Calculated properties

| Formula | Symmetry | Theory | Remark | Result |
|---|---|---|---|---|
| monoclinic Sr2MnPbTe4 | No. 10 | DFT (PBEsol) | - | GH 22.25 GPa; VRH Young's modulus 56.79 GPa; maximum local spin moment 4.503 μ_B; Poisson's ratio (Hill) 0.276; speed of sound (longitudinal, polycrystalline) 3.436 km s⁻¹; polycrystalline transverse sound velocity 1.911 km s⁻¹ |
| tetragonal HfIr2Ga | No. 139 | PET-OMat-S (machine-learned potential) | - | GH 80.04 GPa; VRH Young's modulus 213.4 GPa; elastic constant C11 272.7 GPa; elastic constant C12 192.8 GPa; elastic constant C13 170.8 GPa; elastic constant C33 304.3 GPa |
| rhombohedral VW4 | No. 166 | PET-OMAD-S (machine-learned potential) | - | GH 106.6 GPa; VRH Young's modulus 282.7 GPa; elastic constant C11 414.0 GPa; elastic constant C12 201.3 GPa; elastic constant C13 199.4 GPa; elastic constant C33 413.1 GPa |
| Ca4MnFeN4 | Cm | r2SCAN meta-GGA | not the ground state; doubtful | GH 47.30 GPa; VRH Young's modulus 120.1 GPa; highest Γ-point phonon frequency of the simulation cell 684.5 1/cm; ΔH_mix relative to Ca2FeN2 (C2/m) and Ca2MnN2 (C2/m) -24.58 meV per atom; Poisson's ratio (Hill) 0.269; speed of sound (longitudinal, polycrystalline) 6.541 km s⁻¹ |
| tetragonal LaCu2GaGe | No. 107 | PET-OMAD-S (machine-learned potential) | - | GH 33.48 GPa; VRH Young's modulus 89.37 GPa; elastic constant C11 148.4 GPa; elastic constant C12 57.55 GPa; elastic constant C13 65.13 GPa; elastic constant C33 138.6 GPa |
| tetragonal Ta4Nb2Mo3W3 | No. 139 | PET-OMat-S (machine-learned potential) | - | GH 61.17 GPa; VRH Young's modulus 168.4 GPa; highest Γ-point phonon frequency of the simulation cell 238.8 1/cm; ΔH_mix relative to Ta2NbMo3 (P4/mmm) and Ta2NbW3 (P4/mmm) -0.218 meV per atom; Poisson's ratio (Hill) 0.376; speed of sound (longitudinal, polycrystalline) 4.649 km s⁻¹ |
| tetragonal Hf2CO | No. 129 | SevenNet-0 (machine-learned potential) | - | GH 94.63 GPa; VRH Young's modulus 245.3 GPa; elastic constant C11 338.6 GPa; elastic constant C12 174.3 GPa; elastic constant C13 121.2 GPa; elastic constant C33 306.5 GPa |
| cubic ScReNi4 | No. 216 | MACE-MPA-0 (machine-learned potential) | - | GH 56.90 GPa; VRH Young's modulus 155.3 GPa; elastic constant C11 265.5 GPa; elastic constant C12 153.8 GPa; elastic constant C44 57.61 GPa; Poisson's ratio (Hill) 0.364 |
| monoclinic Sc8Si3C3 | No. 5 | DFT (PBEsol) | - | GH 47.56 GPa; VRH Young's modulus 117.1 GPa; highest Γ-point phonon frequency of the simulation cell 550.3 1/cm; Poisson's ratio (Hill) 0.231; speed of sound (longitudinal, polycrystalline) 6.288 km s⁻¹; polycrystalline transverse sound velocity 3.720 km s⁻¹ |
| tetragonal BaNi2Ge2O7 | No. 139 | HSE06 hybrid DFT | not the ground state | GH 96.89 GPa; VRH Young's modulus 248.0 GPa; elastic constant C11 308.8 GPa; elastic constant C12 117.2 GPa; elastic constant C13 123.9 GPa; elastic constant C33 346.2 GPa |
| orthorhombic TaRh | No. 62 | PET-OMat-S (machine-learned potential) | - | GH 80.13 GPa; VRH Young's modulus 214.6 GPa; Poisson's ratio (Hill) 0.339; speed of sound (longitudinal, polycrystalline) 4.748 km s⁻¹; polycrystalline transverse sound velocity 2.343 km s⁻¹; θD^el 309.8 K |
| tetragonal V3Cr5 | No. 123 | PET-OMat-S (machine-learned potential) | - | GH 70.28 GPa; VRH Young's modulus 190.1 GPa; elastic constant C11 383.3 GPa; elastic constant C12 131.1 GPa; elastic constant C13 131.9 GPa; elastic constant C33 374.4 GPa |
| PbCd4S3Se2 | C2/m | PET-OMat-S (machine-learned potential) | - | GH 27.22 GPa; VRH Young's modulus 70.43 GPa; Poisson's ratio (Hill) 0.294; speed of sound (longitudinal, polycrystalline) 3.785 km s⁻¹; polycrystalline transverse sound velocity 2.045 km s⁻¹; θD^el 238.1 K |
| tetragonal ordered GaP0.2As0.8 | No. 82 | GFN1-xTB (tight binding) | - | GH 30.32 GPa; VRH Young's modulus 77.62 GPa; elastic constant C11 93.48 GPa; elastic constant C12 38.50 GPa; elastic constant C13 44.44 GPa; elastic constant C33 86.88 GPa |
| tetragonal IrCu | No. 141 | PET-OMat-S (machine-learned potential) | - | GH 84.50 GPa; VRH Young's modulus 226.2 GPa; elastic constant C11 297.8 GPa; elastic constant C12 181.3 GPa; elastic constant C13 202.1 GPa; elastic constant C33 344.4 GPa |
| rhombohedral MgAl2Te4 | No. 166 | PET-OMat-S+D3(BJ) (machine-learned potential) | - | GH 12.21 GPa; VRH Young's modulus 31.85 GPa; elastic constant C11 65.06 GPa; elastic constant C12 27.57 GPa; elastic constant C13 11.42 GPa; elastic constant C33 33.30 GPa |
| orthorhombic Pd3Pt5Ag | No. 44 | SevenNet-l3i5 (machine-learned potential) | - | GH 49.63 GPa; VRH Young's modulus 137.3 GPa; highest Γ-point phonon frequency of the simulation cell 167.2 1/cm; ΔH_mix relative to Pt8Ag (I4/mmm) and Pd8Ag (I4/mmm) -23.75 meV per atom; Poisson's ratio (Hill) 0.383; speed of sound (longitudinal, polycrystalline) 4.005 km s⁻¹ |
| monoclinic Y2ScCu2AgO6 | No. 5 | DFT (PBEsol) | - | GH 36.99 GPa; VRH Young's modulus 101.3 GPa; highest Γ-point phonon frequency of the simulation cell 657.9 1/cm; ΔH_mix relative to Y2ScCu3O6 (C2/m) and Y2ScAg3O6 (C2/m) 12.97 meV per atom; Poisson's ratio (Hill) 0.369; speed of sound (longitudinal, polycrystalline) 5.825 km s⁻¹ |
| Mo2Ru3Al | Cmmm | SevenNet-l3i5 (machine-learned potential) | - | GH 41.43 GPa; VRH Young's modulus 117.4 GPa; Poisson's ratio (Hill) 0.417; speed of sound (longitudinal, polycrystalline) 5.435 km s⁻¹; polycrystalline transverse sound velocity 2.055 km s⁻¹; θD^el 283.2 K |
| Sr2Pt3Ge | R-3m | MACE-MPA-0 (machine-learned potential) | - | GH 35.65 GPa; VRH Young's modulus 94.92 GPa; elastic constant C11 159.5 GPa; elastic constant C12 59.11 GPa; elastic constant C13 62.50 GPa; elastic constant C33 156.7 GPa |
| orthorhombic Cd2HgZnS4 | No. 25 | Stillinger-Weber (force field) | - | GH 30.96 GPa; VRH Young's modulus 80.16 GPa; highest Γ-point phonon frequency of the simulation cell 434.4 1/cm; Poisson's ratio (Hill) 0.294; speed of sound (longitudinal, polycrystalline) 4.412 km s⁻¹; polycrystalline transverse sound velocity 2.382 km s⁻¹ |
| tetragonal Cd4SeSPo2 | No. 82 | DFT-LDA | - | GH 12.45 GPa; VRH Young's modulus 34.74 GPa; highest Γ-point phonon frequency of the simulation cell 290.1 1/cm; Poisson's ratio (Hill) 0.396; speed of sound (longitudinal, polycrystalline) 3.255 km s⁻¹; polycrystalline transverse sound velocity 1.353 km s⁻¹ |
| monoclinic Sr2ZrTiO6 | No. 6 | MACE-MPA-0 (machine-learned potential) | - | GH 23.78 GPa; VRH Young's modulus 63.24 GPa; highest Γ-point phonon frequency of the simulation cell 776.9 1/cm; ΔH_mix relative to SrTiO3 (P21/m) and SrZrO3 (P21/m) 9.002 meV per atom; Poisson's ratio (Hill) 0.330; speed of sound (longitudinal, polycrystalline) 4.958 km s⁻¹ |
| orthorhombic Co4In3Ge | No. 47 | PET-OMat-S (machine-learned potential) | - | GH 44.07 GPa; VRH Young's modulus 117.9 GPa; highest Γ-point phonon frequency of the simulation cell 256.2 1/cm; Poisson's ratio (Hill) 0.338; speed of sound (longitudinal, polycrystalline) 4.414 km s⁻¹; polycrystalline transverse sound velocity 2.184 km s⁻¹ |
| trigonal Be3Hg5S6Se2 | No. 156 | PET-OMat-S (machine-learned potential) | - | GH 17.42 GPa; VRH Young's modulus 47.20 GPa; elastic constant C11 65.94 GPa; elastic constant C12 40.31 GPa; elastic constant C13 41.09 GPa; elastic constant C33 133.2 GPa |
| cubic Cs2SiCl6 | No. 225 | DFT (PBEsol) | - | GH 6.16 GPa; VRH Young's modulus 15.73 GPa; elastic constant C11 18.15 GPa; elastic constant C12 8.55 GPa; elastic constant C44 7.28 GPa |
| CaAuGa6 | P4/mmm | MACE-MPA-0 (machine-learned potential) | - | GH 18.33 GPa; VRH Young's modulus 49.38 GPa; elastic constant C11 70.90 GPa; elastic constant C12 36.19 GPa; elastic constant C13 48.64 GPa; elastic constant C33 81.53 GPa |
| Sr2RhAg | P4/mmm | PET-OMAD-S (machine-learned potential) | - | GH 19.74 GPa; VRH Young's modulus 51.40 GPa; elastic constant C11 62.17 GPa; elastic constant C12 36.12 GPa; elastic constant C13 30.94 GPa; elastic constant C33 68.90 GPa |
| rhombohedral ZnSnPAs | No. 160 | DFT (PBEsol) | - | GH 32.40 GPa; VRH Young's modulus 82.82 GPa; elastic constant C11 120.9 GPa; elastic constant C12 45.13 GPa; elastic constant C13 28.90 GPa; elastic constant C33 113.8 GPa |
| tetragonal Na2Mg2AsSb | No. 99 | PET-MAD-S 1.6 (machine-learned potential) | - | GH 22.94 GPa; VRH Young's modulus 55.82 GPa; elastic constant C11 75.56 GPa; elastic constant C12 4.71 GPa; elastic constant C13 16.53 GPa; elastic constant C33 68.75 GPa |
| monoclinic CaNbSbO6 | No. 8 | MACE-MPA-0+D3(BJ) (machine-learned potential) | - | GH 47.86 GPa; VRH Young's modulus 121.7 GPa; Poisson's ratio (Hill) 0.271; speed of sound (longitudinal, polycrystalline) 5.756 km s⁻¹; polycrystalline transverse sound velocity 3.225 km s⁻¹; θD^el 442.8 K |
| cubic ordered YSe0.75S0.25 | No. 221 | PET-OMAD-S (machine-learned potential) | - | GH 30.17 GPa; VRH Young's modulus 80.79 GPa; elastic constant C11 217.1 GPa; elastic constant C12 16.65 GPa; elastic constant C44 9.34 GPa; Poisson's ratio (Hill) 0.339 |